In2MnZnF6 in Fm-3m, #225, -1% biaxial strain in the (110) plane by MACE-MPA-0 (machine-learned potential) (remark: without LO-TO splitting) => highest optical phonon frequency at Γ 430 1/cm
NiO2F in C2221 by r²SCAN (remark: without LO-TO splitting) => highest optical phonon frequency at Γ 1075 1/cm